Computed values

Formula & Symmetry & Theory & ⟨V_Bader⟩(Mg) [Å3] & ⟨V_Bader⟩(Au) [Å3] & ⟨V_Bader⟩(O) [Å3] \\
\hline
MgAuO₂ & Cmmm & DFT (r2SCAN) & 4.8 & 17.5 & 12.8 \\